PuLa$_2$O$_6$ (space group Immm) was studied in r²SCAN (remark: the magnetic order is undecided), where its maximum magnetic moment on an individual atom equals 2.16 μB, its magnetization equals 0.18 T and its energy of the lowest non-ferromagnetic order relative to the ferromagnetic state equals 1 meV per magnetic atom.
Within PBE0, W$_{12}$Sc$_7$MnO$_{48}$ (space group P1) (remark: the magnetic order is undecided) is found to have a maximum magnetic moment on an individual atom of 3.33 μB and a magnetization of 0.04 T.
AgLi$_2$F$_4$ (space group C2/c) was studied in r²SCAN, where its maximum magnetic moment on an individual atom equals 0.57 μB, its magnetization equals 0.00 T and its energy of the lowest non-ferromagnetic order relative to the ferromagnetic state equals -3 meV per magnetic atom.
Hf3MnN (space group Cmcm) was studied in r²SCAN, where its maximum magnetic moment on an individual atom equals 3.44 μB, its magnetization equals 0.00 T, its Fermi-level spin polarization magnitude equals 0.00 % and its energy of the lowest non-ferromagnetic order relative to the ferromagnetic state equals -55 meV per magnetic atom.
Within HSE, tetravanadium heptoxide (V$_4$O$_7$) (space group P$\bar{1}$) is found to have a maximum magnetic moment on an individual atom of 1.48 μB, a magnetization of 0.00 T and an energy of the lowest non-ferromagnetic order relative to the ferromagnetic state of -3 meV per magnetic atom.
SnUTe$_4$ (space group P2/m) was studied in r2SCAN+rVV10, where its maximum magnetic moment on an individual atom equals 1.96 μB, its magnetization equals 0.00 T, its Fermi-level spin polarization magnitude equals 0.00 % and its energy of the lowest non-ferromagnetic order relative to the ferromagnetic state equals -95 meV per magnetic atom.
IrMn$_2$ (space group Cmcm) was studied in r²SCAN, where its maximum magnetic moment on an individual atom equals 3.68 μB, its magnetization equals 0.00 T, its Fermi-level spin polarization magnitude equals 0.00 % and its energy of the lowest non-ferromagnetic order relative to the ferromagnetic state equals -331 meV per magnetic atom.
Within r²SCAN, Y3Fe2Ge7 (space group Cmmm) is found to have a maximum magnetic moment on an individual atom of 1.56 μB, a magnetization of 0.00 T, a Fermi-level spin polarization magnitude of 0.00 % and an energy of the lowest non-ferromagnetic order relative to the ferromagnetic state of -18 meV per magnetic atom.
RuMnAs (space group P$\bar{6}$2m) was studied in r²SCAN, where its maximum magnetic moment on an individual atom equals 3.90 μB, its Fermi-level spin polarization magnitude equals 50 % and its energy of the lowest non-ferromagnetic order relative to the ferromagnetic state equals 37 meV per magnetic atom.
Within r²SCAN, RhMn$_2$Te$_6$ (space group P$\bar{3}$1m) is found to have a maximum magnetic moment on an individual atom of 3.62 μB, a magnetization of 0.00 T, a Fermi-level spin polarization magnitude of 0.00 % and an energy of the lowest non-ferromagnetic order relative to the ferromagnetic state of -11 meV per magnetic atom.
Co$_2$MgY$_2$ (space group Immm) was studied in r²SCAN, where its maximum magnetic moment on an individual atom equals 1.29 μB, its magnetization equals 0.00 T, its Fermi-level spin polarization magnitude equals 0.00 % and its energy of the lowest non-ferromagnetic order relative to the ferromagnetic state equals -61 meV per magnetic atom.
Within r2SCAN+rVV10, CaGdMg2 (space group Fm-3m) is found to have a maximum magnetic moment on an individual atom of 7.56 μB, a magnetization of 0.00 T, a Fermi-level spin polarization magnitude of 0.00 % and an energy of the lowest non-ferromagnetic order relative to the ferromagnetic state of -116 meV per magnetic atom.
FeY$_2$C$_4$ (space group Ibam) was studied in r²SCAN, where its maximum magnetic moment on an individual atom equals 0.51 μB, its magnetization equals 0.00 T, its Fermi-level spin polarization magnitude equals 0.00 % and its energy of the lowest non-ferromagnetic order relative to the ferromagnetic state equals -5 meV per magnetic atom.
Within r²SCAN, Ir$_2$MnTi (space group P4/mmm) is found to have a maximum magnetic moment on an individual atom of 3.68 μB, a magnetization of 0.00 T, a Fermi-level spin polarization magnitude of 0.00 % and an energy of the lowest non-ferromagnetic order relative to the ferromagnetic state of -132 meV per magnetic atom.
CrInCaSe$_4$ (space group Imma) was studied in r²SCAN, where its maximum magnetic moment on an individual atom equals 2.97 μB, its magnetization equals 0.00 T and its energy of the lowest non-ferromagnetic order relative to the ferromagnetic state equals -6 meV per magnetic atom.
Al$_3$GaMn (space group Imma) was studied in r²SCAN, where its maximum magnetic moment on an individual atom equals 2.29 μB, its magnetization equals 0.00 T, its Fermi-level spin polarization magnitude equals 0.00 % and its energy of the lowest non-ferromagnetic order relative to the ferromagnetic state equals -52 meV per magnetic atom.
Within r²SCAN, TiHfSb (space group Pnma) is found to have a maximum magnetic moment on an individual atom of 0.56 μB, a magnetization of 0.00 T, a Fermi-level spin polarization magnitude of 0.00 % and an energy of the lowest non-ferromagnetic order relative to the ferromagnetic state of -6 meV per magnetic atom.
fresnoite-type V$_3$Tl$_2$O$_8$ was studied in r2SCAN+U (remark: the magnetic order is undecided), where its maximum magnetic moment on an individual atom equals 0.66 μB, its magnetization equals 0.05 T and its energy of the lowest non-ferromagnetic order relative to the ferromagnetic state equals 0.0 meV per magnetic atom.
MoIn$_8$As$_7$S$_{32}$ (space group I$\bar{4}$) was studied in r2SCAN+rVV10 (remark: the magnetic order is undecided), where its maximum magnetic moment on an individual atom equals 0.53 μB, its magnetization equals 0.01 T and its energy of the lowest non-ferromagnetic order relative to the ferromagnetic state equals -1 meV per magnetic atom.
Ni$_9$Gd$_2$La (space group R$\bar{3}$m) was studied in r²SCAN, where its maximum magnetic moment on an individual atom equals 7.12 μB, its magnetization equals 0.85 T and its Fermi-level spin polarization magnitude equals 45 %.
CrV$_8$ (space group I4/mmm) was studied in r²SCAN, where its maximum magnetic moment on an individual atom equals 0.82 μB, its magnetization equals 0.00 T, its Fermi-level spin polarization magnitude equals 0.00 % and its energy of the lowest non-ferromagnetic order relative to the ferromagnetic state equals -9 meV per magnetic atom.
weberite-type U$_2$Ba$_2$O$_7$ was studied in HSE (remark: the magnetic order is undecided), where its maximum magnetic moment on an individual atom equals 0.88 μB, its magnetization equals 0.00 T and its energy of the lowest non-ferromagnetic order relative to the ferromagnetic state equals -2 meV per magnetic atom.
Within r²SCAN, MnFe3Al4 (space group I4/mmm) is found to have a maximum magnetic moment on an individual atom of 3.19 μB, a magnetization of 0.65 T, a Fermi-level spin polarization magnitude of 29 % and an energy of the lowest non-ferromagnetic order relative to the ferromagnetic state of -131 meV per magnetic atom.
OsV (space group Pm$\bar{3}$m) was studied in r²SCAN, where its maximum magnetic moment on an individual atom equals 0.82 μB, its magnetization equals 0.31 T, its Fermi-level spin polarization magnitude equals 65 % and its energy of the lowest non-ferromagnetic order relative to the ferromagnetic state equals 41 meV per magnetic atom.